formula; system; functional; remark; result
iodine loss from adsorbed SiCl2I2 (SiCl2I2* → SiCl2I* + I*) on the Ni/Si-terminated NiSi(010) slab with bulk axes b < a < c; -; RPBE//rev-vdW-DF2; -; E_TS relative to the gas-phase reactant 0.55 eV
gaseous CoCl2(OMe2); name: dichloro(dimethyl ether)cobalt; binary-encounter-Bethe (BEB) theory on G0W0 levels//ωB97X-D3(BJ); not checked against measurements; "total electron ionization (EI) cross-section maximum 17.2 Å²; position of the maximum in the electron ionisation cross-section 84 eV"
clean Mo(110); ordered monolayer of the phosphonic acid C7H9O3P (R-PO(OH)2 → RPO3H* + ½ H2, R = benzyl), coverage 4.09 molecules nm⁻², 2 per surface cell; BEEF-vdW on rev-vdW-DF2 geometries; "this kind of calculation missed its lab check; such changes were mostly too negative"; work function difference (coated minus uncoated) -1.66 eV
entrance-channel complex of the gas-phase Al(CH3)2Cl + F → Al(CH2)(CH3)Cl + HF abstraction; calculated as a doublet; ωB97M-V//ωB97X-D3(BJ); not checked against measurements; enthalpy relative to the separated reactants at 298 K -337.3 kJ/mol